[HSE06+D3(BJ) + transition-state theory with a kT/h prefactor] near-interface V_S, amorphous SiO2 on 1L MoS2, 1.5 Å into the monolayer MoS2 from interface 1, total charge +2, reaction: H in the S vacancy + H on a nearby anion → the vacancy + H2 (remark: one path at one site in one model; the H2 is bound to the site; not checked against measurements): log10 of the zero-point-corrected forward rate per second (at 125 °C) = 10.5, log10 of the zero-point-corrected forward rate per second (at 400 °C) = 11.7
[r²SCAN + transition-state theory with a kT/h prefactor] Si dangling bond (backed by two Si and one O) near the interface of SiO2 on Si(001) (model 3), 0.7 Å into the Si from interface 2, total charge 0, reaction: Si• + H2 → Si-H + H (remark: one path at one site in one model; the released atom ends up bonded, not free; the same calculation in HSE06 missed its lab check): log10 of the zero-point-corrected forward rate per second (at 125 °C) = 9.1, log10 of the zero-point-corrected forward rate per second (at 400 °C) = 10.9, log10 of the zero-point-corrected reverse rate per second (at 125 °C) = 8.6, log10 of the zero-point-corrected reverse rate per second (at 400 °C) = 10.6
[HISS + transition-state theory with a kT/h prefactor] unsaturated Si bond (backing atoms Ge, Ge, O) in the vicinity of the boundary between HfO2/SiO2 and Si0.75Ge0.25(001) constrained to the Si in-plane lattice parameter, 0.4 Å into the Si0.75Ge0.25 from interface 4, the lower (001) face of Si0.75Ge0.25 against SiO2, total charge -1, reaction: Si-H + H in a bond of the channel → bare Si + H2 (remark: one path at one site in one model; the bonds that change differ from those named; the same calculation in HSE06 missed its lab check): log10 of the zero-point-corrected forward rate per second (at 125 °C) = -8.1, log10 of the zero-point-corrected forward rate per second (at 400 °C) = 0.7
[HSE06 + transition-state theory with a kT/h prefactor] a Si dangling bond (backed by three Si) near the interface of Si2N2O on Si(001), 1.0 Å into the Si from interface 2, total charge -1, reaction: Si-H → H in one of that atom's back bonds (remark: one path at one site in one model; a carrier stays in the bands, so the reacting atoms have another charge; this method missed its lab check): log10 of the zero-point-corrected forward rate per second (at 125 °C) = -7.8, log10 of the zero-point-corrected forward rate per second (at 400 °C) = 0.9, log10 of the zero-point-corrected reverse rate per second (at 125 °C) = 9.9, log10 of the zero-point-corrected reverse rate per second (at 400 °C) = 11.3
[HISS + transition-state theory with a kT/h prefactor] a-Al2O3/a-InGa3Zn2O8 interface with a nearby oxygen vacancy, 1.2 Å into the amorphous Al2O3 from interface 1, total charge 0, reaction: the O vacancy + H2 → 2 H on its cations (remark: one path at one site in one model; not checked against measurements): log10 of the zero-point-corrected forward rate per second (at 125 °C) = 6.5, log10 of the zero-point-corrected forward rate per second (at 400 °C) = 9.3
[HISS + transition-state theory with a kT/h prefactor] a-HfO2/a-InGaZn4O7 interface with a nearby oxygen vacancy, 1.8 Å into the amorphous InGaZn4O7 from interface 1, total charge +1, reaction: H in the O vacancy → the vacancy + H on a nearby anion (remark: one path at one site in one model; more than one step, with one saddle converged; not checked against measurements): log10 of the zero-point-corrected forward rate per second (at 125 °C) = -5.6, log10 of the zero-point-corrected forward rate per second (at 400 °C) = 2.2
[r²SCAN+rVV10 + transition-state theory with a kT/h prefactor] a Ga dangling bond (backed by three N) near the interface of SiO2 on the polar faces of GaN, 0.7 Å into the GaN from interface 1, the Ga face, (0001), of GaN against SiO2, total charge 0, reaction: among the atoms of Ga• + HF, a step that breaks N-Ga, Ga-F and O-H and forms Ga-H, Ga-F and Ga-O (remark: one path at one site in one model; a more direct path may be much lower; more than one step, with one saddle converged; not checked against measurements): log10 of the zero-point-corrected forward rate per second (at 125 °C) = -6.8, log10 of the zero-point-corrected forward rate per second (at 400 °C) = 1.5, log10 of the zero-point-corrected reverse rate per second (at 125 °C) = 6.8, log10 of the zero-point-corrected reverse rate per second (at 400 °C) = 9.5
[HSE06+D3(BJ) + transition-state theory with a kT/h prefactor] regular Al-Sn bond near the interface of amorphous Al2O3 on SnO(001), 0.7 Å into the SnO from interface 1, total charge 0, reaction: Al-Sn + H2O → Al-OH + H-Sn (remark: one path at one site in one model; an end point may not be fully relaxed; the reactants have a lower arrangement; not checked against measurements): log10 of the zero-point-corrected forward rate per second (at 125 °C) = -9.4, log10 of the zero-point-corrected forward rate per second (at 400 °C) = 0.0
[HISS + transition-state theory with a kT/h prefactor] an O vacancy near the interface of amorphous Al2O3 on monolayer MoS2, 1.5 Å into the amorphous Al2O3 from interface 1, total charge +1, reaction: H in the O vacancy → the vacancy + H on a nearby anion (remark: one path at one site in one model; may include a change elsewhere in the stack; not checked against measurements): log10 of the zero-point-corrected forward rate per second (at 125 °C) = -24.3, log10 of the zero-point-corrected forward rate per second (at 400 °C) = -8.8, log10 of the zero-point-corrected reverse rate per second (at 125 °C) = -4.9, log10 of the zero-point-corrected reverse rate per second (at 400 °C) = 2.6
[RPBE + transition-state theory with a kT/h prefactor] silicon dangling bond with two Si neighbors and one O neighbor, near the interface of a HfO2/SiO2 bilayer on Si(001), 0.6 Å into the Si from interface 1, the upper (001) face of Si against SiO2, total charge 0, reaction: Si-H → bare Si + H on a nearby anion (remark: one path at one site in one model; the same calculation in HSE06 missed its lab check): log10 of the zero-point-corrected forward rate per second (at 125 °C) = -26.5, log10 of the zero-point-corrected forward rate per second (at 400 °C) = -10.2
[r²SCAN + transition-state theory with a kT/h prefactor] an O vacancy near the interface of SiO2 on the polar faces of Al0.25Ga0.75N, 1.0 Å into the amorphous SiO2 from interface 1, the metal face, (0001), of Al0.25Ga0.75N against SiO2, total charge +1, reaction: H in the O vacancy → the vacancy + H on a nearby anion (remark: one path at one site in one model; not checked against measurements): log10 of the zero-point-corrected forward rate per second (at 125 °C) = -10.5, log10 of the zero-point-corrected forward rate per second (at 400 °C) = -0.7
[RPBE + transition-state theory with a kT/h prefactor] a regular Si-Si bond near the interface of Si4O5N2 on Si(001), 1.0 Å into the Si from interface 1, total charge 0, reaction: Si-Si + H2O → Si-OH + H-Si (remark: one path at one site in one model; not checked against measurements): log10 of the zero-point-corrected forward rate per second (at 125 °C) = -11.8, log10 of the zero-point-corrected forward rate per second (at 400 °C) = -1.4, log10 of the zero-point-corrected reverse rate per second (at 125 °C) = -7.2, log10 of the zero-point-corrected reverse rate per second (at 400 °C) = 1.3
[HSE06 + transition-state theory with a kT/h prefactor] regular Ge-O bond near the interface of GeO2 on Ge(001), 1.4 Å into the amorphous GeO2 from interface 1, total charge 0, reaction: Ge-O + HF → Ge-F + H-O (remark: one path at one site in one model; may include a change elsewhere in the stack; the reactants have a lower arrangement; not checked against measurements): log10 of the zero-point-corrected forward rate per second (at 125 °C) = 5.4, log10 of the zero-point-corrected forward rate per second (at 400 °C) = 8.7
[r²SCAN+rVV10 + transition-state theory with a kT/h prefactor] Si3≡Si• dangling bond near the HfO2/Si(001) interface, 0.7 Å into the Si from interface 2, the lower (001) face of Si against HfO2, total charge 0, reaction: Si• + NH3 → Si-NH2 + H (remark: one path at one site in one model; the released atom ends up bonded, not free; more than one step, with one saddle converged; not checked against measurements): log10 of the zero-point-corrected forward rate per second (at 125 °C) = 1.6, log10 of the zero-point-corrected forward rate per second (at 400 °C) = 6.4, log10 of the zero-point-corrected reverse rate per second (at 125 °C) = -1.4, log10 of the zero-point-corrected reverse rate per second (at 400 °C) = 4.7
[HISS + transition-state theory with a kT/h prefactor] a-HfO2/a-InGaZnO4 interface with a nearby oxygen vacancy, 1.5 Å into the amorphous HfO2 from interface 2, total charge +1, reaction: H in the O vacancy → the vacancy + H on a nearby anion (remark: one path at one site in one model; not checked against measurements): log10 of the zero-point-corrected forward rate per second (at 125 °C) = -2.2, log10 of the zero-point-corrected forward rate per second (at 400 °C) = 4.2, log10 of the zero-point-corrected reverse rate per second (at 125 °C) = 2.6, log10 of the zero-point-corrected reverse rate per second (at 400 °C) = 7.0
[HISS + transition-state theory with a kT/h prefactor] O vacancy near the amorphous SiO2/amorphous InGaZnO4 interface (model 2), 0.5 Å into the amorphous InGaZnO4 from interface 1, total charge +1, reaction: H in the O vacancy → the vacancy + H on a nearby anion (remark: one path at one site in one model; not checked against measurements): log10 of the zero-point-corrected forward rate per second (at 125 °C) = -16.8, log10 of the zero-point-corrected forward rate per second (at 400 °C) = -4.4, log10 of the zero-point-corrected reverse rate per second (at 125 °C) = -5.8, log10 of the zero-point-corrected reverse rate per second (at 400 °C) = 2.1
[HSE06 + transition-state theory with a kT/h prefactor] regular Si-O bond near the interface of SiO2 on Si0.75Ge0.25(001) strained to Si, 0.6 Å into the Si0.75Ge0.25 from interface 1, total charge 0, reaction: Si-O + H2O → Si-OH + H-O (remark: one path at one site in one model; not checked against measurements): log10 of the zero-point-corrected forward rate per second (at 125 °C) = -5.2, log10 of the zero-point-corrected forward rate per second (at 400 °C) = 2.4
[r²SCAN + transition-state theory with a kT/h prefactor] regular O site near the interface between amorphous In2O3 and amorphous HfO2 on top of it, 4.2 Å into the amorphous In2O3 from interface 2, total charge +1, reaction: O-H → H on another O, sought towards the channel's middle (remark: one path at one site in one model; an end point may not be fully relaxed; may include a change elsewhere in the stack; the reactants have a lower arrangement; not checked against measurements): log10 of the zero-point-corrected forward rate per second (at 125 °C) = 8.3, log10 of the zero-point-corrected forward rate per second (at 400 °C) = 10.4
[r²SCAN + transition-state theory with a kT/h prefactor] regular indium-oxygen bond near the interface of amorphous Al2O3 on amorphous In3GaZn2O8, 3.3 Å into the amorphous In3GaZn2O8 from interface 2, total charge 0, reaction: among the atoms of In-O + HF, a step that breaks Zn-O and O-H and forms Zn-O, Zn-O and O-H (remark: one path at one site in one model; a more direct path may be much lower; not checked against measurements): log10 of the zero-point-corrected forward rate per second (at 125 °C) = 0.3, log10 of the zero-point-corrected forward rate per second (at 400 °C) = 5.7, log10 of the zero-point-corrected reverse rate per second (at 125 °C) = -4.1, log10 of the zero-point-corrected reverse rate per second (at 400 °C) = 3.1
[HSE06 + transition-state theory with a kT/h prefactor] V_N near the interfaces of Si3N4 on polar-terminated GaN, 1.2 Å into the amorphous Si3N4 from interface 1, the Ga face, (0001), of GaN against Si3N4, total charge +1, reaction: the N vacancy + H2 → 2 H on its cations (remark: one path at one site in one model; not checked against measurements): log10 of the zero-point-corrected forward rate per second (at 125 °C) = 7.1, log10 of the zero-point-corrected forward rate per second (at 400 °C) = 9.7, log10 of the zero-point-corrected reverse rate per second (at 125 °C) = -15.8, log10 of the zero-point-corrected reverse rate per second (at 400 °C) = -3.9
[HSE06 + transition-state theory with a kT/h prefactor] regular O site near the interface between amorphous In3GaZn2O8 and amorphous HfO2 on top of it, 6.6 Å into the amorphous In3GaZn2O8 from interface 2, total charge +1, reaction: O-H → H on another O, sought towards the channel's middle (remark: one path at one site in one model; may include a change elsewhere in the stack; not checked against measurements): log10 of the zero-point-corrected forward rate per second (at 125 °C) = -4.1, log10 of the zero-point-corrected forward rate per second (at 400 °C) = 3.1, log10 of the zero-point-corrected reverse rate per second (at 125 °C) = -4.4, log10 of the zero-point-corrected reverse rate per second (at 400 °C) = 2.9
[HISS + transition-state theory with a kT/h prefactor] a-HfO2/a-Al2O3 interface with a nearby oxygen vacancy, 1.9 Å into the amorphous HfO2 from interface 1, total charge +1, reaction: H in the O vacancy → the vacancy + H on a nearby anion (remark: one path at one site in one model; not checked against measurements): log10 of the zero-point-corrected forward rate per second (at 125 °C) = -30.1, log10 of the zero-point-corrected forward rate per second (at 400 °C) = -12.3, log10 of the zero-point-corrected reverse rate per second (at 125 °C) = 7.4, log10 of the zero-point-corrected reverse rate per second (at 400 °C) = 9.9
[HSE06 + transition-state theory with a kT/h prefactor] C dangling bond (backed by three Si, a C adatom on the hollow site) near the interface of SiO2 on the polar faces of 4H-SiC (model 4), 0.5 Å into the amorphous SiO2 from interface 1, the Si face, (0001), of 4H-SiC against SiO2, total charge 0, reaction: C• + H2 → C-H + H (remark: one path at one site in one model; the released atom ends up bonded, not free; this method missed its lab check): log10 of the zero-point-corrected forward rate per second (at 125 °C) = 8.7, log10 of the zero-point-corrected forward rate per second (at 400 °C) = 10.7, log10 of the zero-point-corrected reverse rate per second (at 125 °C) = -18.5, log10 of the zero-point-corrected reverse rate per second (at 400 °C) = -5.5
[HISS + transition-state theory with a kT/h prefactor] an O vacancy near the interface of amorphous HfO2 on amorphous InGa3Zn2O8, 2.0 Å into the amorphous HfO2 from interface 2, total charge +2, reaction: H in the O vacancy + H on a nearby anion → the vacancy + H2 (remark: one path at one site in one model; the reactants have a lower arrangement; not checked against measurements): log10 of the zero-point-corrected forward rate per second (at 125 °C) = 1.4, log10 of the zero-point-corrected forward rate per second (at 400 °C) = 6.3